1. NbCoSn half-Heusler: RPA@r2SCAN E_form -0.35 eV/atom
2. orthorhombic ZnAsTe (Pmn21, no. 31): HSE06 hybrid DFT theoretical bandgap energy 0.00 eV
3. cubic V4SiTe8 (F-43m, no. 216): DFT (PBEsol) lowest optical-branch frequency at the BZ center (negative for an imaginary mode) 69.55 cm^-1
4. trigonal CsLiGeF6 (P312, no. 149): optB88-vdW Hill-averaged shear modulus GH 14.02 GPa, polycrystalline Young's modulus (Hill) 36.89 GPa, elastic tensor component C11 50.74 GPa, elastic tensor component C12 23.10 GPa, elastic tensor component C13 23.66 GPa
5. cubic IrRhZnGa (F-43m, no. 216): MACE-MPA-0 (machine-learned potential) lowest optical-branch frequency at the BZ center (negative for an imaginary mode) 157.0 cm^-1
6. WC-type WN, +2% (10-10) biaxial strain: DFT (PBEsol) lowest optical-branch frequency at the BZ center (negative for an imaginary mode) 428.9 cm^-1
7. orthorhombic Be2Cd2SeTe3 (Amm2, no. 38): GLLB-SC electron band mass 0.17 m_e
8. TlBiCl6 (P312): rVV10 harmonic average of the effective mass of holes over crystal directions 1.173 m_e, Hill-averaged shear modulus GH 5.07 GPa, polycrystalline Young's modulus (Hill) 13.32 GPa, elastic tensor component C11 24.48 GPa, elastic tensor component C12 12.35 GPa